Compound & Case & Method & Remark & Result \\
\hline
β-Si3N4(0001) functionalized with NH2 at 6.0/nm² and NH at 6.0/nm² & band of the scissor of NH2 bonded to Si (the lower in wavenumber of 2 such; 2 modes per cell) at the reacting site after the step Ru(chd)(CO)3 → Ru(chd)(CO)2* + CO (chd = 1,3-cyclohexadiene), slab model with a cell area of 1.5 nm² & r2SCAN+rVV10 & such values missed their lab check in r2SCAN+rVV10; the product may have lower forms & harmonic freq. (intensity-weighted avg.) 1530 cm^-1; ω_harm (D in place of H) 1155 cm^-1 \\
amorphous oxide with a metal composition of In:Ga:Zn = 1:1:2 & O atom (bonded to 1 In and 3 Zn; 3.68 Å from the defect) at an O vacancy with one H 2.1 Å away (charge -1; as H on metal; the missing O was bonded to 2 Ga and 1 Zn; the metals nearest to the vacant site are Ga at 1.4 Å, Ga at 1.4 Å, Zn at 2.1 Å, In at 3.1 Å and Zn at 3.1 Å) & LAK on r2SCAN geometries & such values missed their lab check; a learned potential made the glass; metals trap two of the electrons, and in HSE06 such forms are almost never as stable as charge +1 & ¹⁷O quadrupolar coupling constant C_Q -3.01 MHz \\